First-principles data

Q: What does r2SCAN on r2SCAN+rVV10 geometries give for a surface Ru atom (bonded to 9 Ru, and to C and Al of the adsorbate; 0.1 Å above the adsorbate-free surface's top heavy atom; one of 2 alike) beside intact adsorbed AlEt3 on pristine ruthenium (0001) substrate (areal coverage of 0.99 per square nanometer) (remark: partly dissociated, with a bond stretched by over 18%)?
A: The Bader charge of Ru (ground state) is -0.16 e and the Bader charge of Ru (with the core hole, counting its charge) is -0.41 e.

Task: estimate the r2SCAN on r2SCAN+rVV10 geometries result for a surface Ru atom (bonded to 6 Al and 4 Ru, and to O of the adsorbate; 0.1 Å above the adsorbate-free surface's top heavy atom) beside intact adsorbed H2O on bare RuAl(110) (coverage 1.00 per nm²).
Answer: Bader charge of Ru (ground state) -1.56 e and Bader charge of Ru (with the core hole, counting its charge) -1.40 e